Simulation summary

| Compound | Symmetry | Case | Functional | Mean linear-response U [eV] | Metal–ligand Hubbard ⟨V⟩ (LR) [eV] | PBEsol+U+V d-orbital weight at the VBM [%] |
|---|---|---|---|---|---|---|
| orthorhombic vanadium pentoxide | Pmmn, orthorhombic | element: V | PBEsol+U+V | 6.84 | 1.47 | 2 |
| SrCaCo(PO4)2 | P-1 | element: Co | PBEsol+U+V | 7.67 | 0.93 | 3 |